Calculated properties

* niobium tetratelluride (C2/c, #15), indium at the niobium position, 1/6 substitution: HSE06 hybrid DFT calculated energy gap between occupied and unoccupied states 0.000 eV